Simulation summary

Within DFT (PBE), CdHgZn2S4 (P3m1) (at 6 GPa) is found to have a cell parameter a of 3.882 Å, a c-axis length of 13.08 Å, a volumetric mass density of 5.564 g cm⁻³, a nearest-neighbor distance averaged over all atoms of 2.367 Å, a min. Zn–1NN distance of 2.288 Å and a longest Zn bond length in the first coordination shell of 2.348 Å.
MgZnO2 (R3m) (-1.5% biaxial strain in the (0001) plane) was studied in DFT (PBE), where its (0001) out-of-plane strain equals 1.033 %.
Within rev-vdW-DF2, InFePI (P4mm) is found to have a magnetic moment of 0.4 Bohr magnetons per atom.
Within PET-MAD-S 1.6 (machine-learned potential), KBaF3 (Pm-3m) is found to have a bulk modulus B of 48 GPa.
Ni5Zn4Sn (P4/mmm) was studied in PET-OMat-S (machine-learned potential), where its average volume per atom equals 13 Å³ per atom.
Zn2As2O7 (zinc pyroarsenate) (C2/m) (-1% uniaxial strain along [010]) was studied in CHGNet 0.3.0 (machine-learned potential), where its strain energy per atom equals 0.257 meV per atom and its axial stress under uniaxial loading (tensile positive) equals -0.669 GPa.
Within DFT (PBE), Co2PtPd (Cmmm) (-2% uniaxial strain along [001]) is found to have a magnetic moment of 1.1 Bohr magnetons per atom.
TiTa (Cmmm) (-1.2% uniaxial strain along [100]) was studied in DFT (PBE), where its calculated band-gap energy equals 0.0 eV.